DFT results

Rh₃CuAl₄ (P4/mmm, no. 123); MACE-MPA-0 (machine-learned potential); G_H: 83.51 GPa; Hill Young's modulus E_H: 216.7 GPa; elastic constant C11: 257.4 GPa; elastic constant C12: 136.2 GPa; elastic constant C13: 138.9 GPa; elastic constant C33: 259.6 GPa
WPd₄ (I4/mmm, no. 139); HSE06; G_H: 80.68 GPa; Hill Young's modulus E_H: 213.7 GPa; elastic constant C11: 359.1 GPa; elastic constant C12: 101.4 GPa; elastic constant C13: 158.5 GPa; elastic constant C33: 269.8 GPa
BaRhSbO₆ (P312, no. 149); optPBE-vdW; G_H: 34.48 GPa; Hill Young's modulus E_H: 91.31 GPa; elastic constant C11: 176.7 GPa; elastic constant C12: 94.65 GPa; elastic constant C13: 50.97 GPa; elastic constant C33: 94.12 GPa
GdY3O4F4 (Cm); SevenNet-0 (machine-learned potential); G_H: 57.25 GPa; Hill Young's modulus E_H: 148.6 GPa; maximum zone-centre phonon frequency ω_max of the modelled cell: 529.4 1/cm; enthalpy of mixing ΔH_mix from the R3̄m end members GdOF and YOF: 1.046 meV atom⁻¹; ν_H: 0.298; polycrystalline longitudinal elastic wave velocity v_l: 5.903 km s⁻¹
InAl2NP2 (Imm2); PBEsol; G_H: 48.88 GPa; Hill Young's modulus E_H: 126.1 GPa; ν_H: 0.290; empirical Vickers hardness estimate: 7.381 GPa; polycrystalline longitudinal elastic wave velocity v_l: 6.655 km s⁻¹
La₂MnSn (R3m, no. 160); PET-OMat-S (machine-learned potential) (remark: not the ground state); G_H: 17.13 GPa; Hill Young's modulus E_H: 42.96 GPa; elastic constant C11: 72.26 GPa; elastic constant C12: 18.88 GPa; elastic constant C13: 19.21 GPa; elastic constant C33: 28.58 GPa
TaAlSn (Imma, no. 74); PET-OMat-S (machine-learned potential); G_H: 43.31 GPa; Hill Young's modulus E_H: 112.5 GPa; maximum zone-centre phonon frequency ω_max of the modelled cell: 302.8 1/cm; ν_H: 0.298; polycrystalline longitudinal elastic wave velocity v_l: 4.388 km s⁻¹; aggregate shear-wave velocity V_S: 2.352 km s⁻¹
Ti₄Co₇Ni (P2/m, no. 10); EAM (force field); G_H: 67.65 GPa; Hill Young's modulus E_H: 177.4 GPa; maximum zone-centre phonon frequency ω_max of the modelled cell: 412.5 1/cm; ν_H: 0.311; polycrystalline longitudinal elastic wave velocity v_l: 5.934 km s⁻¹; aggregate shear-wave velocity V_S: 3.106 km s⁻¹
Ca2AgSb (Fm-3m); PBEsol; G_H: 27.63 GPa; Hill Young's modulus E_H: 68.95 GPa; elastic constant C11: 81.09 GPa; elastic constant C12: 27.77 GPa; elastic constant C44: 28.30 GPa; ν_H: 0.248
Ti₂TaCu₃ (Pmmm, no. 47); MACE-MPA-0 (machine-learned potential); G_H: 43.24 GPa; Hill Young's modulus E_H: 116.8 GPa; ν_H: 0.351; polycrystalline longitudinal elastic wave velocity v_l: 4.609 km s⁻¹; aggregate shear-wave velocity V_S: 2.210 km s⁻¹; θ_D from elastic constants: 302.6 K
Ag₂CdTiSe₂Te₂ (Fmm2, no. 42); PET-OMAD-S (machine-learned potential); G_H: 8.49 GPa; Hill Young's modulus E_H: 24.08 GPa; ν_H: 0.418; polycrystalline longitudinal elastic wave velocity v_l: 3.227 km s⁻¹; aggregate shear-wave velocity V_S: 1.213 km s⁻¹; θ_D from elastic constants: 134.3 K
Mg₂CdZnO₄ (P4̄m2, no. 115); PET-OMat-S (machine-learned potential); G_H: 37.60 GPa; Hill Young's modulus E_H: 101.3 GPa; elastic constant C11: 178.8 GPa; elastic constant C12: 54.90 GPa; elastic constant C13: 97.99 GPa; elastic constant C33: 135.7 GPa
MgLu₃O (Pm3̄m, no. 221); r2SCAN; G_H: 53.99 GPa; Hill Young's modulus E_H: 132.2 GPa; elastic constant C11: 142.0 GPa; elastic constant C12: 49.07 GPa; elastic constant C44: 59.70 GPa; ν_H: 0.225
LaAu₄ (I4/mmm, no. 139); PET-OMAD-S (machine-learned potential); G_H: 10.22 GPa; Hill Young's modulus E_H: 29.72 GPa; elastic constant C11: 144.4 GPa; elastic constant C12: 108.4 GPa; elastic constant C13: 79.97 GPa; elastic constant C33: 136.5 GPa
SrCuGe3 (I4mm); PET-OMat-S (machine-learned potential); G_H: 23.01 GPa; Hill Young's modulus E_H: 61.37 GPa; elastic constant C11: 79.27 GPa; elastic constant C12: 59.36 GPa; elastic constant C13: 46.95 GPa; elastic constant C33: 88.97 GPa
Lu₃ScN₂O₃ (Cm, no. 8); SevenNet-l3i5 (machine-learned potential); G_H: 49.79 GPa; Hill Young's modulus E_H: 131.0 GPa; maximum zone-centre phonon frequency ω_max of the modelled cell: 699.6 1/cm; enthalpy of mixing ΔH_mix from the C2/m end members Lu₄N₂O₃ and Sc₄N₂O₃: -6.444 meV atom⁻¹; ν_H: 0.315; polycrystalline longitudinal elastic wave velocity v_l: 4.700 km s⁻¹
MnCo₅Pt₂ (I4/mmm, no. 139); SevenNet-l3i5 (machine-learned potential); G_H: 94.36 GPa; Hill Young's modulus E_H: 240.3 GPa; maximum zone-centre phonon frequency ω_max of the modelled cell: 280.5 1/cm; enthalpy of mixing ΔH_mix from the Pm3̄m end members Co₃Pt and Mn₃Pt: 5.237 meV atom⁻¹; ν_H: 0.274; polycrystalline longitudinal elastic wave velocity v_l: 4.941 km s⁻¹
Cd₂Hg₂ZnSe₅ (Imm2, no. 44); PBEsol; G_H: 16.58 GPa; Hill Young's modulus E_H: 45.13 GPa; ν_H: 0.361; polycrystalline longitudinal elastic wave velocity v_l: 3.385 km s⁻¹; aggregate shear-wave velocity V_S: 1.580 km s⁻¹; θ_D from elastic constants: 176.2 K
NbMn (Pm3̄m, no. 221); PET-OMat-S (machine-learned potential); G_H: 87.71 GPa; Hill Young's modulus E_H: 230.7 GPa; elastic constant C11: 384.6 GPa; elastic constant C12: 119.2 GPa; elastic constant C44: 66.09 GPa; ν_H: 0.315
Sr₂Al₂Si₂P₃N₃ (P1, no. 1); PET-OMAD-S (machine-learned potential); G_H: 55.48 GPa; Hill Young's modulus E_H: 141.4 GPa; maximum zone-centre phonon frequency ω_max of the modelled cell: 747.4 1/cm; enthalpy of mixing ΔH_mix from the P21 end members SrAlSiN₃ and SrAlSiP₃: 68.41 meV atom⁻¹; ν_H: 0.274; polycrystalline longitudinal elastic wave velocity v_l: 7.160 km s⁻¹
Ag₂Au₂SnPbO₄ (C2, no. 5); MACE-MPA-0 (machine-learned potential); G_H: 11.88 GPa; Hill Young's modulus E_H: 32.14 GPa; maximum zone-centre phonon frequency ω_max of the modelled cell: 458.0 1/cm; enthalpy of mixing ΔH_mix from the C2/c end members AgAuPbO₂ and AgAuSnO₂: -2.468 meV atom⁻¹; ν_H: 0.353; polycrystalline longitudinal elastic wave velocity v_l: 2.387 km s⁻¹
ScAuO₃ (Cmmm, no. 65); MACE-MPA-0 (machine-learned potential); G_H: 46.00 GPa; Hill Young's modulus E_H: 122.6 GPa; ν_H: 0.333; polycrystalline longitudinal elastic wave velocity v_l: 5.078 km s⁻¹; aggregate shear-wave velocity V_S: 2.541 km s⁻¹; θ_D from elastic constants: 356.3 K
Ta₂HfSiC₄ (P3m1, no. 156); MACE-MPA-0 (machine-learned potential); G_H: 39.98 GPa; Hill Young's modulus E_H: 111.0 GPa; elastic constant C11: 236.1 GPa; elastic constant C12: 135.7 GPa; elastic constant C13: 120.5 GPa; elastic constant C33: 255.9 GPa
In₂BP₂Sb (P3m1, no. 156); PET-OMat-S (machine-learned potential) (remark: doubtful: the cell is unstable against strain in DFT); G_H: 9.34 GPa; Hill Young's modulus E_H: 26.42 GPa; elastic constant C11: 48.50 GPa; elastic constant C12: 43.56 GPa; elastic constant C13: 58.40 GPa; elastic constant C33: 120.8 GPa
Fr₂K₂OCl₂ (I4/mmm, no. 139); PET-MAD-S 1.6 (machine-learned potential); G_H: 11.64 GPa; Hill Young's modulus E_H: 27.97 GPa; elastic constant C11: 34.24 GPa; elastic constant C12: 8.20 GPa; elastic constant C13: 5.75 GPa; elastic constant C33: 32.68 GPa
Ti₂VMoC₄ (P2/m, no. 10); PET-MAD-S 1.6 (machine-learned potential); G_H: 154.3 GPa; Hill Young's modulus E_H: 384.2 GPa; ν_H: 0.245; polycrystalline longitudinal elastic wave velocity v_l: 8.649 km s⁻¹; aggregate shear-wave velocity V_S: 5.027 km s⁻¹; θ_D from elastic constants: 773.9 K
Ta₄AlGe (I422, no. 97); PET-OMAD-S (machine-learned potential); G_H: 91.89 GPa; Hill Young's modulus E_H: 236.4 GPa; elastic constant C11: 271.4 GPa; elastic constant C12: 158.5 GPa; elastic constant C13: 128.2 GPa; elastic constant C33: 287.6 GPa
BeZnGe₂Bi₄ (I4̄, no. 82); PET-OMat-S (machine-learned potential); G_H: 19.66 GPa; Hill Young's modulus E_H: 50.79 GPa; elastic constant C11: 55.99 GPa; elastic constant C12: 32.65 GPa; elastic constant C13: 32.19 GPa; elastic constant C33: 60.11 GPa
In₂GaAlSb₂AsP (Cm, no. 8); SevenNet-l3i5 (machine-learned potential); G_H: 22.38 GPa; Hill Young's modulus E_H: 58.14 GPa; maximum zone-centre phonon frequency ω_max of the modelled cell: 332.3 1/cm; enthalpy of mixing ΔH_mix from the Cm end members In₂GaAlAs₃P and In₂GaAlSb₃P: -1.153 meV atom⁻¹; ν_H: 0.299; empirical Vickers hardness estimate: 3.379 GPa
La₄YLiS₈ (I4̄, no. 82); MACE-MPA-0 (machine-learned potential); G_H: 29.53 GPa; Hill Young's modulus E_H: 76.87 GPa; elastic constant C11: 122.2 GPa; elastic constant C12: 30.58 GPa; elastic constant C13: 39.44 GPa; elastic constant C33: 118.5 GPa
Rb₃AuI₄ (Cmmm, no. 65); PET-OMat-S (machine-learned potential) (remark: doubtful: it relaxed to a cell whose proportions differ from the given one's by over 8%); G_H: 2.73 GPa; Hill Young's modulus E_H: 6.89 GPa; ν_H: 0.262; polycrystalline longitudinal elastic wave velocity v_l: 1.534 km s⁻¹; aggregate shear-wave velocity V_S: 0.872 km s⁻¹; θ_D from elastic constants: 75.63 K
Sc₂HfAg (P4/mmm, no. 123); PET-OMat-S (machine-learned potential); G_H: 33.81 GPa; Hill Young's modulus E_H: 87.73 GPa; elastic constant C11: 117.4 GPa; elastic constant C12: 40.92 GPa; elastic constant C13: 59.84 GPa; elastic constant C33: 93.58 GPa